When D022 TaAl3 (I4/mmm) is calculated with DFT-r2SCAN, the plasma frequency along the a axis is 1.9 eV and the ω_p (E ∥ c) is 2.0 eV.

When Pd2AgZn (P4/mmm) is calculated with DFT-r2SCAN, the plasma frequency is 6.6 eV, the rms electron speed at E_F is 1.04 ×10⁶ m/s, the logarithmic moment ω_ln of the Eliashberg function is 13 meV, the root-mean-square phonon energy ħω_2 weighted by electron–phonon coupling is 16 meV, the λ⟨(ħω)²⟩ is 27 meV² and the phonon energy ħω where cumulative λ(ω) reaches λ/2 is 14 meV.

When YAl2Ge2 (P-3m1) is calculated with DFT-r2SCAN, the plasma frequency is 4.8 eV, the rms electron speed at E_F is 0.79 ×10⁶ m/s, the logarithmic moment ω_ln of the Eliashberg function is 16 meV, the root-mean-square phonon energy ħω_2 weighted by electron–phonon coupling is 21 meV, the λ⟨(ħω)²⟩ is 150 meV² and the phonon energy ħω where cumulative λ(ω) reaches λ/2 is 16 meV.

When 1T-NiTe2 (P-3m1) is calculated with PBEsol + SOC, the plasma frequency is 5.0 eV, the rms electron speed at E_F is 0.65 ×10⁶ m/s, the total density of states at E_F (spin up + spin down) is 0.51 per eV per atom, the Eliashberg coupling constant λ is 0.41, the transport e-ph coupling strength (λ_tr) is 0.42 and the energy below which phonons contribute 50% of the transport coupling constant λ_tr is 12 meV.

When La₃Ni₂B₂N₃ (No. 139) is calculated with DFT-r2SCAN, the plasma frequency is 4.2 eV, the rms electron speed at E_F is 0.53 ×10⁶ m/s, the total density of states at E_F (spin up + spin down) is 0.35 per eV per atom, the Eliashberg coupling constant λ is 0.47, the transport e-ph coupling strength (λ_tr) is 0.50 and the energy below which phonons contribute 50% of the transport coupling constant λ_tr is 24 meV.

We ran DFT-r2SCAN on ScNiSi₃ (No. 65) and found that its plasma frequency is 4.2 eV, its rms electron speed at E_F is 0.65 ×10⁶ m/s, its total density of states at E_F (spin up + spin down) is 0.24 per eV per atom, its Eliashberg coupling constant λ is 0.44, its transport e-ph coupling strength (λ_tr) is 0.42 and its energy below which phonons contribute 50% of the transport coupling constant λ_tr is 22 meV.

When Sc3In (Pm-3m) is calculated with DFT-PBEsol, the majority-spin plasma energy is 2.2 eV, the density of states at the Fermi energy in the majority spin channel is 1.07 per eV per atom, the λ (majority spin) is 0.66, the electron–phonon transport coupling constant λ_tr for majority-spin carriers is 0.70, the minority-spin plasma energy is 2.0 eV and the EPC constant λ for minority-spin electrons is 0.18.

We ran DFT-PBEsol on Mn₃FeCo₄ (No. 123) and found that its majority-spin plasma energy is 3.8 eV, its density of states at the Fermi energy in the majority spin channel is 0.62 per eV per atom, its λ (majority spin) is 0.27, its electron–phonon transport coupling constant λ_tr for majority-spin carriers is 0.28, its minority-spin plasma energy is 1.9 eV and its minority-spin DOS at E_F is 0.093 per eV per atom.

When monoclinic CoGe (C2/m) is calculated with DFT-r2SCAN, the plasma frequency is 4.4 eV, the rms electron speed at E_F is 0.46 ×10⁶ m/s, the logarithmic moment ω_ln of the Eliashberg function is 18 meV, the root-mean-square phonon energy ħω_2 weighted by electron–phonon coupling is 21 meV, the λ⟨(ħω)²⟩ is 130 meV² and the phonon energy ħω where cumulative λ(ω) reaches λ/2 is 19 meV.

We ran DFT-r2SCAN on CaPdIn₄ (No. 63) and found that its plasma frequency along the a axis is 6.0 eV, its b-axis plasma energy is 4.5 eV and its ω_p (E ∥ c) is 5.1 eV.

We ran DFT-r2SCAN on La₂Y₂Rh₃ (No. 199) and found that its plasma frequency is 2.4 eV, its rms electron speed at E_F is 0.31 ×10⁶ m/s, its logarithmic moment ω_ln of the Eliashberg function is 6.6 meV, its root-mean-square phonon energy ħω_2 weighted by electron–phonon coupling is 9.1 meV, its λ⟨(ħω)²⟩ is 52 meV² and its phonon energy ħω where cumulative λ(ω) reaches λ/2 is 6.2 meV.

We ran DFT-r2SCAN on LaCu2Si2 (I4/mmm) and found that its plasma frequency is 5.0 eV, its rms electron speed at E_F is 0.76 ×10⁶ m/s, its total density of states at E_F (spin up + spin down) is 0.28 per eV per atom, its Eliashberg coupling constant λ is 0.29, its transport e-ph coupling strength (λ_tr) is 0.30 and its energy below which phonons contribute 50% of the transport coupling constant λ_tr is 16 meV.

When TbRu₂Si₂ (No. 139) is calculated with DFT-r2SCAN, the plasma frequency is 4.8 eV, the rms electron speed at E_F is 0.59 ×10⁶ m/s, the logarithmic moment ω_ln of the Eliashberg function is 20 meV, the root-mean-square phonon energy ħω_2 weighted by electron–phonon coupling is 27 meV, the λ⟨(ħω)²⟩ is 210 meV² and the phonon energy ħω where cumulative λ(ω) reaches λ/2 is 18 meV.

When Rh₂ZnIn (No. 123) is calculated with DFT-r2SCAN, the plasma frequency is 5.4 eV, the rms electron speed at E_F is 0.73 ×10⁶ m/s, the logarithmic moment ω_ln of the Eliashberg function is 15 meV, the root-mean-square phonon energy ħω_2 weighted by electron–phonon coupling is 17 meV, the λ⟨(ħω)²⟩ is 28 meV² and the phonon energy ħω where cumulative λ(ω) reaches λ/2 is 16 meV.

We ran PBEsol + SOC on Y2BiSb (R-3m) and found that its plasma frequency along the a axis is 2.7 eV and its ω_p (E ∥ c) is 2.7 eV.

We ran DFT-r2SCAN on MgAgAu₂ (No. 139) and found that its plasma frequency is 8.6 eV, its rms electron speed at E_F is 1.36 ×10⁶ m/s, its logarithmic moment ω_ln of the Eliashberg function is 9.5 meV, its root-mean-square phonon energy ħω_2 weighted by electron–phonon coupling is 13 meV, its λ⟨(ħω)²⟩ is 48 meV² and its phonon energy ħω where cumulative λ(ω) reaches λ/2 is 8.5 meV.

We ran DFT-r2SCAN on NbPd8 (I4/mmm) and found that its plasma frequency along the a axis is 5.0 eV and its ω_p (E ∥ c) is 4.5 eV.

When SrAu₃In₃ (No. 59) is calculated with PBEsol + SOC, the plasma frequency is 4.4 eV, the rms electron speed at E_F is 0.68 ×10⁶ m/s, the total density of states at E_F (spin up + spin down) is 0.36 per eV per atom, the Eliashberg coupling constant λ is 0.41, the transport e-ph coupling strength (λ_tr) is 0.41 and the energy below which phonons contribute 50% of the transport coupling constant λ_tr is 6.7 meV.

We ran DFT-r2SCAN on YB (Cmcm) and found that its plasma frequency is 4.5 eV, its rms electron speed at E_F is 0.50 ×10⁶ m/s, its total density of states at E_F (spin up + spin down) is 0.59 per eV per atom, its Eliashberg coupling constant λ is 0.43, its transport e-ph coupling strength (λ_tr) is 0.46 and its energy below which phonons contribute 50% of the transport coupling constant λ_tr is 18 meV.

When MoCoB (No. 62) is calculated with DFT-r2SCAN, the plasma frequency is 1.9 eV, the rms electron speed at E_F is 0.26 ×10⁶ m/s, the total density of states at E_F (spin up + spin down) is 0.20 per eV per atom, the Eliashberg coupling constant λ is 0.12, the transport e-ph coupling strength (λ_tr) is 0.13 and the energy below which phonons contribute 50% of the transport coupling constant λ_tr is 29 meV.

When Nb₂CS MAX phase is calculated with DFT-r2SCAN, the plasma frequency is 4.9 eV, the rms electron speed at E_F is 0.53 ×10⁶ m/s, the logarithmic moment ω_ln of the Eliashberg function is 20 meV, the root-mean-square phonon energy ħω_2 weighted by electron–phonon coupling is 28 meV, the λ⟨(ħω)²⟩ is 710 meV² and the phonon energy ħω where cumulative λ(ω) reaches λ/2 is 17 meV.

We ran DFT-r2SCAN on ScAu₃ (No. 59) and found that its plasma frequency along the a axis is 5.2 eV, its b-axis plasma energy is 5.2 eV and its ω_p (E ∥ c) is 3.9 eV.

When Sc₄NbRu₅ (No. 123) is calculated with DFT-r2SCAN, the plasma frequency is 5.8 eV, the rms electron speed at E_F is 0.65 ×10⁶ m/s, the total density of states at E_F (spin up + spin down) is 0.48 per eV per atom, the Eliashberg coupling constant λ is 0.22, the transport e-ph coupling strength (λ_tr) is 0.21 and the energy below which phonons contribute 50% of the transport coupling constant λ_tr is 19 meV.

When ScRu₆P₄ (No. 187) is calculated with DFT-r2SCAN, the plasma frequency along the a axis is 2.1 eV and the ω_p (E ∥ c) is 4.5 eV.

When ordered Sr₀.₅Ca₀.₅NiIn₂ (No. 38) is calculated with DFT-r2SCAN, the plasma frequency is 4.2 eV, the rms electron speed at E_F is 0.58 ×10⁶ m/s, the logarithmic moment ω_ln of the Eliashberg function is 11 meV, the root-mean-square phonon energy ħω_2 weighted by electron–phonon coupling is 14 meV, the λ⟨(ħω)²⟩ is 53 meV² and the phonon energy ħω where cumulative λ(ω) reaches λ/2 is 12 meV.

We ran PBEsol + SOC on ordered YSb₀.₂P₀.₈ (No. 166) and found that its plasma frequency is 2.5 eV, its rms electron speed at E_F is 0.57 ×10⁶ m/s, its logarithmic moment ω_ln of the Eliashberg function is 17 meV, its root-mean-square phonon energy ħω_2 weighted by electron–phonon coupling is 22 meV, its λ⟨(ħω)²⟩ is 87 meV² and its phonon energy ħω where cumulative λ(ω) reaches λ/2 is 18 meV.

We ran PBEsol + SOC on Pt₂CuAl (No. 123) and found that its plasma frequency is 3.9 eV, its rms electron speed at E_F is 0.64 ×10⁶ m/s, its logarithmic moment ω_ln of the Eliashberg function is 12 meV, its root-mean-square phonon energy ħω_2 weighted by electron–phonon coupling is 17 meV, its λ⟨(ħω)²⟩ is 47 meV² and its phonon energy ħω where cumulative λ(ω) reaches λ/2 is 10 meV.

We ran DFT-r2SCAN on La₈GeAs₃Se₄ (No. 166) and found that its plasma frequency is 3.7 eV, its rms electron speed at E_F is 0.68 ×10⁶ m/s, its total density of states at E_F (spin up + spin down) is 0.34 per eV per atom, its Eliashberg coupling constant λ is 0.23, its transport e-ph coupling strength (λ_tr) is 0.27 and its energy below which phonons contribute 50% of the transport coupling constant λ_tr is 15 meV.

When Ni₂MnGa (No. 139) is calculated with DFT-PBEsol, the majority-spin plasma energy is 4.9 eV, the density of states at the Fermi energy in the majority spin channel is 0.24 per eV per atom, the λ (majority spin) is 0.17, the electron–phonon transport coupling constant λ_tr for majority-spin carriers is 0.19, the minority-spin plasma energy is 1.7 eV and the minority-spin DOS at E_F is 0.16 per eV per atom.

When Ca3PtAl3Ge2 (P-62m) is calculated with PBEsol + SOC, the plasma frequency is 3.1 eV, the rms electron speed at E_F is 0.50 ×10⁶ m/s, the logarithmic moment ω_ln of the Eliashberg function is 21 meV, the root-mean-square phonon energy ħω_2 weighted by electron–phonon coupling is 24 meV, the λ⟨(ħω)²⟩ is 160 meV² and the phonon energy ħω where cumulative λ(ω) reaches λ/2 is 23 meV.

We ran PBEsol + SOC on Ta₅Sb₄ (No. 87) and found that its plasma frequency is 2.5 eV, its rms electron speed at E_F is 0.34 ×10⁶ m/s, its total density of states at E_F (spin up + spin down) is 0.41 per eV per atom, its Eliashberg coupling constant λ is 0.28, its transport e-ph coupling strength (λ_tr) is 0.28 and its energy below which phonons contribute 50% of the transport coupling constant λ_tr is 13 meV.

We ran DFT-r2SCAN on iridium (No. 194) and found that its plasma frequency along the a axis is 9.0 eV and its ω_p (E ∥ c) is 8.6 eV.